Computed values

r²SCAN+rVV10//rev-vdW-DF2 gives CH3O-covered Al-terminated Ni2Al3(10-11) (surface cell area 1.21 nm²) (remark: not checked against measurements; the surface itself rearranges; may be far too high, as forms that rebuild the surface were set aside) a mean formation energy per adsorbate (11.6 per nm², against CH4(g), H2O(g) and H2(g)) of -0.06 eV.
optB88-vdW//rev-vdW-DF2 gives an adlayer of hfac on Al/Cu-terminated θ-CuAl2(101) (1.88 nm² cell, hfac: hexafluoroacetylacetonate) (remark: not checked against measurements; at best metastable in rev-vdW-DF2) a mean formation energy per adsorbate (3.2 per nm², against H2O(g), CH4(g), HF(g) and H2(g)) of 7.75 eV.